Simulation summary

Formula & Symmetry & Case & Method & Remark & Result \\
\hline
1T-platinum ditelluride & - & Zn_Pt, 1 in 9 & HSE06 hybrid DFT & - & density of states within about 0.4 eV of the Fermi level 0.292 states/eV per atom \\
HgCd₅SbSe₅ & R3 & close pair & r2SCAN+D3(BJ)-ATM & doubtful & net spin moment of the cell 0.125 μB; largest spin moment on one atom 0.032 μB \\